Computed values

r2SCAN+SOC predicts that ScAgGe in P6̄m2 has a density of states within about 0.4 eV of the Fermi energy of 0.327 states/eV per atom.
DFT-HSE06 predicts that neutral antisite Te on the Cd sublattice in CdZn₃Se₂Te₂ in R3m (simulation box of 32 atoms) has an average outward movement of the atoms coordinating the defect site of 0.139 angstrom and a largest atomic shift in the host crystal of 0.305 angstrom.
DFT (LDA) predicts that a substitutional Sn impurity at the Bi site (site 1 of 3) in Bi₃SbSe₃Te₃ in Cm (1 in every 12 substituted) (remark: doubtful: it includes the strain energy of another functional's geometry) has a substitution energy of 0.16 eV.
DFT-PBEsol predicts that the neutral Li interstitial in Ba₂SrB₂O₆ in C2/m (simulation box of 33 atoms) (remark: doubtful: the cell isn't fully relaxed) has a calculated widest DOS gap near the Fermi level EF of 3.278 eV and a calculated occupied-unoccupied gap of 0.000 eV.